DFT results

* a-InGaZnO₄ cooled at a rate of 3 × 10¹² K/s, O atom (neighbours Ga at 2.03 Å (which has 4 O), In at 2.15 Å (6 O), In at 2.29 Å (5 O), In at 2.37 Å (6 O); 2.38 Å from the defect) at an O vacancy (charge +1; the missing O was bonded to 1 In, 1 Ga and 1 Zn; nearest metals Ga at 1.6 Å, Zn at 1.8 Å, In at 2.0 Å, Zn at 3.4 Å and In at 3.4 Å): r²SCAN (remark: a learned potential made the glass; this form is never the stable one in HSE06) s contribution to the local spin moment in the PAW sphere 0.014 electrons, p contribution to the atom's net spin in its projector augmented-wave (PAW) sphere 0.098 electrons